Simulation summary

Compound, Symmetry, System, Theory, Remark, Result, experiment
CuAu-ordered Ga2SbAs, P-4m2, "As on Ga's site, in the growth that favours it most", r2SCAN+rVV10 with HSE06 band edges, further charges may be stable, energy of formation for net charge +2 with the electron chemical potential at the VBM 1.61 eV; energy of formation for net charge +1 with the electron chemical potential at the VBM 1.55 eV; energy of formation for net charge 0 with the electron chemical potential at the VBM 1.82 eV, -
HfSiO4 (hafnium silicate), "I4_1/amd, no. 141", hafnium vacancy defect (v_{Hf}), r2SCAN with HSE06 band edges, -, zero-phonon line for electron capture in charge state -3 4.72 eV; relaxation energy for electron capture in charge state -3 1.41 eV; average phonon energy ⟨ħω⟩ for electron trapping at a defect of charge -3 81 meV; lower bound on the Huang–Rhys factor S for electron capture in charge state -3 17.5; classical barrier for nonradiative electron capture in the -3 charge state 1.94 eV; emission peak energy for radiative electron capture in charge state -3 3.31 eV, -
(001) Cu4Ti3 surface, "I4/mmm, no. 139", "outermost layer Cu, subsurface Ti", DFT (r2SCAN), -, avg. surface energy γs 2.18 J m⁻²; average isotropic surface stress (positive = tensile) 3.3 N/m, -
C15 NbCr2, Fd-3m, "(111) surface, ending in half a plane of Cr over Nb", DFT (r2SCAN), -, out-of-plane displacement of outer chromium atoms (positive away from the slab centre) -0.34 Å, -
(011) AlZn2SrGe surface, "Imm2, no. 44", "outermost layer Sr, subsurface Al", DFT (r2SCAN), -, workfunction 2.04 eV, -
fresnoite (TiBa2Si2O8), -, "nitrogen dopant on an oxygen site (N_{O}), Wyckoff position 2b at (0.5, 0, 0.37), most favourable chemical potential limit for the defect", r2SCAN with HSE06 band edges, -, energy of formation for net charge +1 with the electron chemical potential at the VBM 1.44 eV; energy of formation for net charge 0 with the electron chemical potential at the VBM 2.54 eV; energy of formation for net charge -1 with the electron chemical potential at the VBM 4.70 eV, -
CoBiSe, "P2_13, no. 198", "phosphorus dopant on a selenium site (P_{Se}), at the chemical potential limit most favorable to the defect", r2SCAN with HSE06 band edges, -, energy of formation for net charge 0 with the electron chemical potential at the VBM 1.75 eV; energy of formation for net charge -1 with the electron chemical potential at the VBM 1.75 eV, -
Mn3MgCu2O8, "P4_332, no. 212", -, DFT (r2SCAN), -, μ0M 0.75 T, "CuMg0.5Mn1.5O4 (alloy, spinel, Fd-3m): saturation moment per atom 0.489 μB (4.2 K, treated at 900 C in O2, cooled very slowly)"
MgCa5Te6, "C2/m, no. 12", interstitial hydrogen atom (H_{i}), r2SCAN+rVV10 with HSE06 band edges, -, charge-state transition level (+1/-1) referenced to the VBM 1.07 eV; charge-state transition level (+1/-1) under the CBM 1.30 eV, -
TeSe5, "C2, no. 5", "fluorine dopant on a selenium site (F_{Se}), Wyckoff site 4c, atomic coordinates 0.11, 0.62, 0.82", r2SCAN+rVV10 with HSE06 band edges, -, ZPL for capture of a valence-band hole (initial charge state -1) 0.80 eV; reorganisation energy λ for hole capture by a centre of charge -1 0.25 eV; average phonon energy for hole capture in charge state -1 14 meV; Huang–Rhys factor (lower bound) for hole capture in the -1 charge state 18.1; classical hole capture barrier from the configuration coordinate diagram (initial charge -1) 0.31 eV; peak emission energy Eem for hole capture at charge -1 (if radiative) 0.55 eV, -
(10-11) NbCaO3 surface, "R3c, no. 161", "outermost layer a half-occupied layer of O, subsurface Nb, O and Ca and, on the other side, outermost layer a half-occupied layer of O, subsurface O and Ca", DFT (r2SCAN), -, avg. surface energy γs 1.41 J m⁻²; average isotropic surface stress (positive = tensile) 0.9 N/m, -
Cr3C2, Pnma, "(101) surface, ending in C over Cr, Cr and CrC", DFT (r2SCAN), -, surface energy γ 2.34 J m⁻², -
La3In4Ge, I4/mcm, dilute B solute on Ge's site, DFT (r2SCAN), with a chemical potential of -0.89 eV for the replaced atom, solution energy relative to the elemental solute 2.04 eV, -
BiSb3Te6, R-3m, "interstitial Sb, in the growth that favours it most", r2SCAN+rVV10 with HSE06 band edges, further charges may be stable, defect formation energy with EF halfway between the VBM and CBM 1.86 eV, -
orthorhombic Ca3AsN, -, arsenic vacancy defect (v_{As}), r2SCAN with HSE06 band edges, further charges may be stable, N_unpaired (q = +2) 1; N_unpaired (q = +1) 0.00, -
Sc2Sr3O6, "I4/mmm, no. 139", small electron polaron, DFT (r2SCAN), -, self-trapping energy 0.25 eV; trap level below the conduction band edge 1.09 eV; energy cost of the lattice distortion 0.84 eV, -